First-principles data

crystal  system  functional  remark  shortest bond length Hf-O [Å]  longest bond length Hf-O [Å]  shortest bond length Hf-F [Å]  longest bond length Hf-F [Å]  bond length Hf-N (to the adsorbate) [Å]
fluorinated monoclinic HfO2(001), with 7.6 bridging F per nm²  surface Hf atom (bonded to 4 O and 2 F, and to N of the adsorbate; 1.0 Å below the adsorbate-free surface's top heavy atom) beside intact adsorbed pyridine, coverage 0.95 per nm²  r2SCAN+rVV10  one of several forms of this termination; the surface is metastable, as it has a lower form  1.94  2.27  2.10  2.16  2.36